Computed values

crystal & system & method & remark & C 1s BE shift from C with 2 H, N and C as bonded neighbors in TEMAH vapor [eV] \\
\hline
silanol-terminated SiO2 (α-cristobalite, (101) face) with 4.9 single ≡Si–OH sites per nm² & C atom (in C6H17HfN2Se; bonded to 2 H, N and C; one of 2 alike) of the adsorbed product of the step O-Hf(NEtMe)3* + H2Se → O-Hf(NEtMe)2(SeH)* + HNEtMe (earlier: Hf(NEtMe)4 binds at O-H and loses NEtMe as HNEtMe), 0.61 nm⁻² coverage & HSE06 ΔSCF on r2SCAN+rVV10 geometries & not checked against measurements; the product may have lower forms & -0.28 \\